r²SCAN predicts that Y on a Hf site at the (-111) twin boundary of monoclinic HfO2 (charge state -1, one solute atom per 1.32 nm²) (remark: not checked against measurements; no finite-size charge correction; the two grains differ in potential) has a segregation energy from a substitutional site in bulk HfO2 (negative if bound) (most stable site) of -0.70 eV.